DFT results

At the RPBE level, the (001) facet of Al2Co (space group P2/m, #10) (19.0 Å thick layer) shows a work function φ of 4.12 eV.